{"compound": "a-InGaZnO₄", "system": "Zn atom (with a share of the trapped electrons; neighbours O at 1.96 and 2.00 Å; nearest metal Ga at 2.49 Å; 1.65 Å from the defect) at an O vacancy (charge 0; the missing O was bonded to 2 Ga and 2 Zn; nearest metals Ga at 1.4 Å, Zn at 1.6 Å, Zn at 2.3 Å, Ga at 2.4 Å and Zn at 3.5 Å)", "method": "LAK on r²SCAN geometries", "remark": "such values missed their lab check; a learned potential made the glass", "⁶⁷Zn C_Q [MHz]": 38.6, "electric-field-gradient (EFG) asymmetry η": 0.69}